Calculated properties

crystal	space group	system	method	remark	electron band mass [m_0]
MgZn3O4	P3m1	+1.5% biaxial strain in the (0001) plane	r2SCAN	-	0.24
spinel Y$_2$CdS$_4$	-	-	r²SCAN+D3(BJ)-ATM	-	0.26
LaSiGeTaO$_8$	I$\bar{4}$m2	(100) in-plane biaxial strain of +0.75%	AM05	doubtful	2.09
Ga$_2$Al$_3$P$_3$As$_2$	R3m	(0001) in-plane biaxial strain of +1.5%	PBE	-	0.11